Crystal & Case & Theory & Remark & Harmonic wavenumber [cm-1] \\
\hline
OH-terminated α-cristobalite SiO$_{2}$(101) with 4.9 single Si-OH groups per nm² & band of the skeletal bend at CH bonded to two C and Ru (mixed with the bend of CH bonded to two C and Ru; skeletal bend at Ru bonded to five C and two O; the higher in wavenumber of 2 such; one mode per cell) at the reacting site before the step O-Ru(EtCp)* + N2H4 → O-Ru(NHNH2)* + EtCpH (earlier: Ru(EtCp)(dmpd) binds at O-H and loses dmpd as Hdmpd; dmpd = 2,4-dimethylpentadienyl), in-plane cell area of 1.6 nm² & DFT-PBEsol & such values missed their lab check in r2SCAN+rVV10; another conformer than in r2SCAN+rVV10 & 795 \\